[SOGGA11] Mg3 Zr4 [I4/mmm]: computed electronic band gap = 0.00 eV
[r2SCAN+SOC] As1 C1 Ti2(11-20) surface [R-3m], d_slab = 9.5 Å: computed electronic band gap = 0.00 eV